Computed values

With GAM, we obtain for Mg2Zn3SSe4 (Imm2) a computed band gap of 1.99 eV.
With HSEsol+SOC, we obtain for an Au2 Mg1 Sc1 Si2(11-20) slab (P-6m2) (4.2 Å slab) a computed band gap of 0.00 eV.